Simulation summary

monoclinic rhodium aluminum silicide (Rh₂Al₈Si) in C2/m was studied in r²SCAN, where its PDOS(E_F) of rhodium 4d orbitals per eV per atom of Rh equals 0.18, its PDOS(E_F) of aluminum 3p orbitals per eV per atom of Al equals 0.16 and its PDOS(E_F) of silicon 3p orbitals per eV per atom of Si equals 0.20.
Within r²SCAN, Ti3Fe2Co in P-3m1 (remark: metallic, and in good metals electrons carry most of the heat) is found to have a B/G ratio of 1.60, a P-wave velocity V_P of 6.29 km s⁻¹, a shear sound velocity of 3.67 km s⁻¹, a Debye-averaged speed of sound of 4.07 km s⁻¹, a T_D of 513 K and a glass limit of κ_lat of 1.4 W m-1 K-1.
Within r²SCAN, antiperovskite Co₃PdN is found to have an interband contribution to ε_2 at 3 eV of 13 and an interband contribution to ε_2 at 5 eV of 9.0.
Within r2SCAN+U, monoclinic Mn₃In₂Sb₃O₁₄ in C2/m is found to have a N_V (300 K) of 6.2e+19 per cm³, a splitting between the top valence band and the next same-spin band of 0.57 eV and an E_VBM − E_VBM(opposite spin) of 0.45 eV.
Within r²SCAN, orthorhombic CaMnOS in Pnma is found to have a m_e* of 1.50 mₑ.
monoclinic hafnium niobium carbide (Hf₂Nb₂C₃) in C2/m was studied in r²SCAN, where its plasma energy equals 3.79 eV, its RMS Fermi velocity equals 4.97 ×10⁵ m/s, its figure of merit ρ_0λ equals 17.9 ×10⁻¹⁶ Ω m², its ω_p,min equals 3.12 eV, its plasma frequency along the direction where it is highest equals 4.59 eV and its product of resistivity and electron mean free path along the most favourable axis equals 12.6 ×10⁻¹⁶ Ω m².
Within r²SCAN, tetragonal lanthanum nickel copper germanide (La₂Ni₄CuGe₃) in P-4m2 is found to have an elastic tensor component C11 of 198 GPa, an elastic tensor component C12 of 58.7 GPa, an elastic tensor component C13 of 103 GPa, an elastic tensor component C33 of 161 GPa, an elastic tensor component C44 of 46.1 GPa and an elastic tensor component C66 of 19.5 GPa.
Within r²SCAN, orthorhombic Mg(NO₃)₂ in Pca2₁ is found to have an E_above_hull of 7 meV per atom, an energy of cohesion of 4.08 eV atom⁻¹ and a density of 2.36 g/cm^3. Experimentally, Mg(NO3)2 (cubic, Pa-3) has a density of 2.3 g/cm³ (298 K).
Within r²SCAN, NaYCr2O8 in I-4m2 is found to have a shear modulus of 33.9 GPa, a Young's modulus E of 90.0 GPa, a Poisson's ratio ν of 0.33, a density of 3.61 g/cm^3, a bulk modulus under hydrostatic loading of 84.5 GPa and a Ranganathan–Ostoja-Starzewski anisotropy index of 3.3.
monoclinic calcium nickel oxide (CaNi₂O₄) in C2/c was studied in r2SCAN+U shifted to the HSE06 gap, where its calculated absorption edge offset above E_g equals 0.24 eV, its threshold energy for direct absorption of 10 per micrometer equals 3.05 eV, its direct absorption coefficient at 589 nm equals 0.00 per μm and its ideal solar cell efficiency η (thickness L = 0.5 μm, direct absorption) equals 8.3 %.
monoclinic La₆CP₂Se₃ in C2/m was studied in r2SCAN+rVV10, where its PDOS(E_F) of lanthanum 5d orbitals per eV per atom of La equals 0.55, its PDOS(E_F) of lanthanum 4f orbitals per eV per atom of La equals 0.068, its PDOS(E_F) of carbon 2p orbitals per eV per atom of C equals 0.088, its PDOS(E_F) of phosphorus 3p orbitals per eV per atom of P equals 0.063 and its PDOS(E_F) of selenium 4p orbitals per eV per atom of Se equals 0.057.
Within r2SCAN shifted to the HSE06 gap, orthorhombic BaCu₂SiS₄ in I222 is found to have a static refractive index n(0) of 2.32, a high-frequency dielectric constant of 5.39, a refractive index at 589 nm of 2.45, a birefringence in the long-wavelength limit of 0.051, an optical anisotropy Δn (589 nm) of 0.055 and a threshold energy for direct absorption of 1 per micrometer of 2.94 eV.
Within r²SCAN, trigonal Nb₁₀Ge₆C in P-31m is found to have a number of electrons in occupied 2p states per C atom of 3.2 and a barycentre of the filled part of the C 2p band referenced to the Fermi energy of -4.48 eV.
Within r2SCAN+rVV10, triclinic C₁₁H₉N₃O in P-1 is found to have a number of electrons in occupied 2p states per C atom of 2.7, an occupied C 2p band centre relative to the VBM of -4.93 eV, a number of electrons in occupied 1s states per H atom of 0.7, an occupied H 1s band centre relative to the VBM of -5.98 eV, a number of electrons in occupied 2p states per O atom of 4.6 and an occupied O 2p band centre relative to the VBM of -3.07 eV.
Within r²SCAN, monoclinic Sr₄Ca₃Zn₂ intermetallic in C2/m is found to have a bulk modulus B_0 of 17 GPa.
Within r2SCAN + SOC, CsCa(NO2)3 in R3 is found to have a r²SCAN energy gap with spin-orbit interaction of 3.11 eV.
κ-Hf₉Mo₄Si was studied in r²SCAN (remark: metallic, and in good metals electrons carry most of the heat), where its B/G ratio equals 2.30, its P-wave velocity V_P equals 4.36 km s⁻¹, its shear sound velocity equals 2.29 km s⁻¹, its Debye-averaged speed of sound equals 2.56 km s⁻¹, its T_D equals 281 K and its glass limit of κ_lat equals 0.68 W m-1 K-1.
Within r²SCAN, tetragonal Mg₄HfPt₅ intermetallic in P4/mmm is found to have a minimum magnesium–platinum bond distance d_min of 2.72 Å and a minimum hafnium–platinum bond distance d_min of 2.82 Å.
Within HSE, triclinic C₄₀H₂₄CuN₆O₆ in P-1 is found to have a calculated minimum direct energy gap of 3.05 eV.
Au2Zn3 in Fdd2 was studied in r²SCAN, where its mean Bader charge on gold atoms equals -0.66 e and its mean Bader charge on zinc atoms equals 0.44 e.
orthorhombic LaRuZn₄ intermetallic in Cmmm was studied in r²SCAN, where its Zn–Zn nearest-neighbor distance equals 2.47 Å, its minimum ruthenium–zinc bond distance d_min equals 2.52 Å and its minimum lanthanum–ruthenium bond distance d_min equals 2.63 Å.
RuPd3As2 in Ibam was studied in r²SCAN, where its interband contribution to ε_2 at 3 eV equals 15 and its interband contribution to ε_2 at 5 eV equals 6.9.
Ba2RuF8 in C2/m was studied in r²SCAN, where its minimum ruthenium–fluorine bond distance d_min equals 1.87 Å and its minimum barium–fluorine bond distance d_min equals 2.56 Å.
Within r²SCAN, HfNi7As2 in I4/mmm is found to have a number of electrons in occupied 5d states per Hf atom of 3.2, a barycentre of the filled part of the Hf 5d band referenced to the Fermi energy of -3.32 eV, a number of electrons in occupied 3d states per Ni atom of 8.9, a barycentre of the filled part of the Ni 3d band referenced to the Fermi energy of -2.28 eV, a number of electrons in occupied 4s states per As atom of 1.6 and a barycentre of the filled part of the As 4s band referenced to the Fermi energy of -12.78 eV.